First-principles data

compound; system; method; remark; Fermi level (VBM set to zero) when doped with 3×10¹³ holes per square centimetre [meV]; Fermi level (VBM set to zero) when doped with 1×10¹³ holes per square centimetre [meV]; Fermi level (VBM set to zero) when doped with 0.3×10¹³ holes per square centimetre [meV]; Fermi level position with respect to the CBM for 0.3×10¹³ electrons/cm² [meV]; Fermi level position with respect to the CBM for 1×10¹³ electrons/cm² [meV]; Fermi level position with respect to the CBM for 3×10¹³ electrons/cm² [meV]
4-layer stack of H-MoTe2 in AbA BcB AbA BcB stacking; sites labeled bottom to top, uppercase for anions, carriers induced equally by top and bottom gates, Fermi-Dirac occupations at 300 K, frozen geometry; rev-vdW-DF2 with spin-orbit coupling; "not checked against measurements; rough if the carriers fill a light pocket"; -29; 10; 44; -63; -30; 4